## hexagonal ordered RbGaSi₀.₅Ge₀.₅ (#187), biaxially strained by +2% in the (0001) plane
HSE06 results
lowest optical phonon at the zone centre (negative if imaginary): 41.83 cm⁻¹

## ZrZnGa2 (P4/mmm)
PBEsol results
lowest optical phonon at the zone centre (negative if imaginary): 122.2 cm⁻¹
resistivity from phonons at 300 K (in the basal plane): 7.606 μΩ cm
resistivity from phonons at 300 K (along c): 6.935 μΩ cm
electron-phonon coupling constant λ: 0.221
electrons' mean free path at 300 K: 19.17 nm

## Y4InGaN6 (P2/m)
PET-OMat-S (machine-learned potential) results
lowest optical phonon at the zone centre (negative if imaginary): -66.35 cm⁻¹

## rhombohedral Au₂In₃Sn intermetallic (#160)
PET-OMAD-S (machine-learned potential) results
lowest optical phonon at the zone centre (negative if imaginary): 27.21 cm⁻¹

## tetragonal Mg₃Cu₂In intermetallic (#123), biaxially strained by +1.5% in the (001) plane
PET-MAD-S 1.6 (machine-learned potential) results
lowest optical phonon at the zone centre (negative if imaginary): 72.21 cm⁻¹

## tetragonal Au₈Sn intermetallic (#139)
PBEsol results
lowest optical phonon at the zone centre (negative if imaginary): 46.68 cm⁻¹

## monoclinic Ag1 As1 Cl6 Cs1 (#5)
PET-OMAD-S (machine-learned potential) results
lowest optical phonon at the zone centre (negative if imaginary): 28.43 cm⁻¹

## orthorhombic Be3 Cd1 S3 Se1 (#25), under uniaxial strain of +3% in the [100] direction, other dimensions fixed
HSE06 results
lowest optical phonon at the zone centre (negative if imaginary): 71.63 cm⁻¹